Calculated properties

Compound & Symmetry & Functional & Mean density of states in a window of roughly ±0.4 eV centred on E$_F$ [states/eV per atom] \\
\hline
BaHgPb & C2/m & SCAN & 0.244 \\